Relaxed structures from a DFT study of Co on Pt's site at the coherent twin boundary on (111) in Pt (Fm-3m)

They can include metastable forms and reference structures, such as a clean host or a free molecule. Learned potentials proposed many of the starting structures, and made any amorphous part.

A guest at one site (CoPt191, net moment 9.8 μB), relaxed in r2SCAN:
192
Lattice="8.3613 -4.8274 0 0 9.6548 0 0 0 36.4897" pbc="T T T"
Pt 5.558 -3.209 2.231
Pt 1.37 -0.791 2.192
Pt 4.163 -0.79 2.228
Pt 6.964 -0.827 2.228
Pt 0 1.582 2.192
Pt 2.803 1.618 2.231
Pt 5.595 1.617 2.228
Pt 1.397 4.001 2.228
Pt 4.198 4.037 2.228
Pt 6.991 4.036 2.192
Pt 0 6.418 2.231
Pt 2.766 6.444 2.228
Pt 6.968 -4.023 4.48
Pt 2.788 -1.61 4.508
Pt 5.57 -1.608 4.507
Pt 1.394 0.805 4.48
Pt 4.184 0.807 4.507
Pt 6.969 0.8 4.507
Pt 0 3.219 4.508
Pt 2.791 3.22 4.507
Pt 5.574 3.218 4.508
Pt 1.393 5.628 4.507
Pt 4.177 5.635 4.507
Pt 0 8.046 4.48
Pt 4.183 -2.415 6.785
Pt 6.969 -2.416 6.773
Pt 0 0 6.758
Pt 2.784 0 6.773
Pt 5.574 0 6.781
Pt 1.392 2.411 6.773
Pt 4.178 2.412 6.785
Pt 6.969 2.416 6.773
Pt 0 4.831 6.785
Pt 2.787 4.827 6.781
Pt 5.577 4.827 6.773
Pt 1.392 7.244 6.773
Pt 5.573 -3.218 9.079
Pt 1.393 -0.804 9.074
Pt 4.18 -0.804 9.082
Pt 6.968 -0.805 9.082
Pt 0 1.609 9.074
Pt 2.788 1.61 9.079
Pt 5.575 1.609 9.082
Pt 1.394 4.022 9.082
Pt 4.181 4.023 9.082
Pt 6.968 4.023 9.074
Pt 0 6.436 9.079
Pt 2.787 6.437 9.082
Pt 4.18 -2.414 11.384
Pt 6.968 -2.415 11.381
Pt 0 0 11.378
Pt 2.786 0 11.381
Pt 5.574 0 11.385
Pt 1.393 2.413 11.381
Pt 4.181 2.414 11.384
Pt 6.968 2.415 11.381
Pt 0 4.827 11.384
Pt 2.787 4.827 11.385
Pt 5.575 4.828 11.381
Pt 1.393 7.242 11.381
Pt 6.968 -4.023 13.653
Pt 2.787 -1.609 13.654
Pt 5.575 -1.609 13.655
Pt 1.393 0.804 13.653
Pt 4.18 0.804 13.655
Pt 6.968 0.805 13.655
Pt 0 3.218 13.654
Pt 2.787 3.218 13.655
Pt 5.574 3.218 13.654
Pt 1.394 5.633 13.655
Pt 4.181 5.632 13.655
Pt 0 8.046 13.653
Pt 5.574 -3.218 15.93
Pt 1.393 -0.805 15.929
Pt 4.181 -0.805 15.931
Pt 6.968 -0.805 15.931
Pt 0 1.609 15.929
Pt 2.787 1.609 15.93
Pt 5.574 1.609 15.931
Pt 1.393 4.023 15.931
Pt 4.181 4.023 15.931
Pt 6.968 4.023 15.929
Pt 0 6.437 15.93
Pt 2.787 6.437 15.931
Pt 4.181 -2.414 18.208
Pt 6.968 -2.414 18.208
Pt 0 0 18.208
Pt 2.787 0 18.208
Pt 5.574 0 18.208
Pt 1.393 2.413 18.208
Pt 4.181 2.414 18.208
Pt 6.968 2.414 18.208
Pt 0 4.827 18.208
Pt 2.787 4.827 18.208
Pt 5.574 4.827 18.208
Pt 1.393 7.241 18.208
Pt 6.968 -4.023 20.486
Pt 2.787 -1.609 20.485
Pt 5.574 -1.609 20.485
Pt 1.393 0.805 20.486
Pt 4.181 0.805 20.485
Pt 6.968 0.805 20.485
Pt 0 3.218 20.485
Pt 2.787 3.218 20.485
Pt 5.574 3.218 20.485
Pt 1.393 5.632 20.485
Pt 4.181 5.632 20.485
Pt 0 8.046 20.486
Pt 5.574 -3.218 22.761
Pt 1.393 -0.804 22.763
Pt 4.18 -0.804 22.76
Pt 6.968 -0.805 22.76
Pt 0 1.609 22.763
Pt 2.787 1.609 22.761
Pt 5.575 1.609 22.76
Pt 1.394 4.022 22.76
Pt 4.181 4.023 22.76
Pt 6.968 4.023 22.763
Pt 0 6.437 22.761
Pt 2.787 6.437 22.76
Pt 4.181 -2.414 25.031
Pt 6.968 -2.415 25.035
Pt 0 0 25.038
Pt 2.786 0 25.035
Pt 5.574 0 25.031
Pt 1.393 2.413 25.035
Pt 4.18 2.414 25.031
Pt 6.968 2.415 25.035
Pt 0 4.828 25.031
Pt 2.787 4.827 25.031
Pt 5.575 4.827 25.035
Pt 1.393 7.242 25.035
Pt 6.968 -4.023 27.342
Pt 2.788 -1.61 27.337
Pt 5.575 -1.609 27.333
Pt 1.393 0.804 27.342
Pt 4.18 0.804 27.333
Pt 6.968 0.805 27.333
Pt 0 3.219 27.337
Pt 2.787 3.218 27.333
Pt 5.573 3.218 27.337
Pt 1.394 5.632 27.333
Pt 4.181 5.632 27.333
Pt 0 8.046 27.342
Pt 4.178 -2.412 29.631
Pt 6.969 -2.416 29.643
Pt 2.784 0 29.643
Pt 5.574 0 29.635
Pt 1.392 2.411 29.643
Pt 4.183 2.415 29.631
Pt 6.969 2.416 29.643
Pt 0 4.824 29.631
Pt 2.787 4.827 29.635
Pt 5.577 4.828 29.643
Pt 1.392 7.243 29.643
Pt 0 0 29.657
Pt 5.574 -3.218 31.908
Pt 1.394 -0.805 31.935
Pt 4.184 -0.807 31.908
Pt 6.969 -0.8 31.908
Pt 0 1.609 31.935
Pt 2.788 1.61 31.908
Pt 5.57 1.608 31.908
Pt 1.393 4.027 31.908
Pt 4.177 4.02 31.908
Pt 6.968 4.023 31.935
Pt 0 6.436 31.908
Pt 2.791 6.435 31.908
Pt 6.991 -4.036 34.223
Pt 2.803 -1.618 34.185
Pt 5.595 -1.617 34.187
Pt 1.37 0.791 34.223
Pt 4.163 0.79 34.187
Pt 6.964 0.827 34.187
Pt 0 3.237 34.185
Pt 2.766 3.21 34.187
Pt 5.558 3.209 34.185
Pt 4.198 5.618 34.187
Pt 1.397 5.654 34.187
Pt 0 8.072 34.223
Pt 4.181 -2.414 36.453
Pt 6.987 -2.448 36.453
Co 0 0 36.453
Pt 2.748 0 36.453
Pt 5.574 0 36.453
Pt 1.374 2.38 36.453
Pt 4.181 2.414 36.453
Pt 6.987 2.448 36.453
Pt 0 4.827 36.453
Pt 2.787 4.827 36.453
Pt 5.613 4.827 36.453
Pt 1.374 7.275 36.453
